Calculated properties

Calculations on an O atom (bonded to 1 In, 1 Ga and 1 Zn; 3.24 Å from the defect) at interstitial H (charge -1; as a hydroxyl; nearest metals Zn at 2.6 Å, In at 2.7 Å, In at 2.7 Å, Ga at 3.0 Å and Ga at 3.3 Å) in reduced-density amorphous InGaZnO₄ (ρ = 5.24 g cm⁻³) with LAK on r²SCAN geometries (remark: such values missed their lab check; a learned potential made the glass; metals trap two of the electrons, and in HSE06 such forms are almost never as stable as charge +1; includes a lasting rearrangement of the glass) yield a ¹⁷O C_Q of 4.51 MHz.